Simulation summary

ZnSiPBi (space group I2_12_12_1, no. 24) by PET-OMat-S+D3(BJ) (machine-learned potential) -> Voigt–Reuss–Hill shear modulus 26.28 GPa, Young's modulus (Voigt–Reuss–Hill average) 69.03 GPa, νH 0.313, polycrystalline P-wave velocity 4.083 km/s, S-wave velocity of the polycrystalline material 2.129 km/s, θD from elastic constants 246.3 K
ZrPd5 (space group Cmmm, no. 65) by MACE-MPA-0 (machine-learned potential) -> Voigt–Reuss–Hill shear modulus 64.11 GPa, Young's modulus (Voigt–Reuss–Hill average) 169.5 GPa, νH 0.322, polycrystalline P-wave velocity 4.792 km/s, S-wave velocity of the polycrystalline material 2.457 km/s, θD from elastic constants 323.5 K
In5GaP4Sb2 (space group C222, no. 21) by MACE-MPA-0 (machine-learned potential) -> Voigt–Reuss–Hill shear modulus 22.79 GPa, Young's modulus (Voigt–Reuss–Hill average) 60.14 GPa, νH 0.320, empirically estimated Vickers hardness 3.441 GPa, polycrystalline P-wave velocity 4.184 km/s, S-wave velocity of the polycrystalline material 2.155 km/s
NaLaAuP (space group F-43m, no. 216) by PET-OMat-S (machine-learned potential) -> Voigt–Reuss–Hill shear modulus 22.28 GPa, Young's modulus (Voigt–Reuss–Hill average) 59.14 GPa, second-order elastic constant C11 108.5 GPa, second-order elastic constant C12 31.11 GPa, second-order elastic constant C44 15.13 GPa, νH 0.327
GaAlSe3 (space group Cc, no. 9) by DFT (PBEsol) -> Voigt–Reuss–Hill shear modulus 21.12 GPa, Young's modulus (Voigt–Reuss–Hill average) 51.88 GPa, maximum phonon frequency at Γ (simulation cell) 401.1 cm^-1, νH 0.228, polycrystalline P-wave velocity 3.645 km/s, S-wave velocity of the polycrystalline material 2.163 km/s
Zn2GeSiN4 (space group I-4, no. 82) by PET-MAD-S 1.6 (machine-learned potential) -> Voigt–Reuss–Hill shear modulus 111.1 GPa, Young's modulus (Voigt–Reuss–Hill average) 279.3 GPa, second-order elastic constant C11 283.8 GPa, second-order elastic constant C12 140.2 GPa, second-order elastic constant C13 151.4 GPa, second-order elastic constant C33 271.8 GPa
TaIn3 (space group I4/mmm, no. 139) by PET-OMat-S (machine-learned potential) -> Voigt–Reuss–Hill shear modulus 40.08 GPa, Young's modulus (Voigt–Reuss–Hill average) 104.2 GPa, second-order elastic constant C11 139.1 GPa, second-order elastic constant C12 74.73 GPa, second-order elastic constant C13 48.13 GPa, second-order elastic constant C33 157.5 GPa
RbKPdBr3Cl (space group Pm, no. 6) by PET-MAD-S 1.6 (machine-learned potential) -> Voigt–Reuss–Hill shear modulus 7.77 GPa, Young's modulus (Voigt–Reuss–Hill average) 19.27 GPa, maximum phonon frequency at Γ (simulation cell) 292.9 cm^-1, enthalpy of mixing ΔH_mix from the Pmmm end members RbKPdBr4 and RbKPdCl4 -0.025 meV per atom, νH 0.241, polycrystalline P-wave velocity 2.549 km/s
RbNiAsF6 (space group P3, no. 143) by CHGNet 0.3.0 (machine-learned potential) (remark: doubtful) -> Voigt–Reuss–Hill shear modulus 8.89 GPa, Young's modulus (Voigt–Reuss–Hill average) 23.88 GPa, second-order elastic constant C11 57.92 GPa, second-order elastic constant C12 31.05 GPa, second-order elastic constant C13 17.61 GPa, second-order elastic constant C33 21.24 GPa
Mg3Y3CuSi2 (space group P-62m) by PET-OMat-S (machine-learned potential) -> Voigt–Reuss–Hill shear modulus 49.49 GPa, Young's modulus (Voigt–Reuss–Hill average) 120.0 GPa, second-order elastic constant C11 128.6 GPa, second-order elastic constant C12 26.44 GPa, second-order elastic constant C13 51.66 GPa, second-order elastic constant C33 108.2 GPa
TiWNiAl (space group F-43m, no. 216) by PET-OMat-S (machine-learned potential) -> Voigt–Reuss–Hill shear modulus 42.33 GPa, Young's modulus (Voigt–Reuss–Hill average) 116.7 GPa, second-order elastic constant C11 192.9 GPa, second-order elastic constant C12 143.7 GPa, second-order elastic constant C44 60.87 GPa, νH 0.379
V8Rh (space group I4/mmm, no. 139) by PET-OMat-S (machine-learned potential) -> Voigt–Reuss–Hill shear modulus 53.84 GPa, Young's modulus (Voigt–Reuss–Hill average) 147.5 GPa, second-order elastic constant C11 291.0 GPa, second-order elastic constant C12 133.4 GPa, second-order elastic constant C13 141.9 GPa, second-order elastic constant C33 277.1 GPa